Calculated properties

## Ca2N, thin (11-20)-oriented layer, approximately 9 Å thick, with Sr on the outermost Ca sites
GGA-PBE results
workfunction: 2.27 eV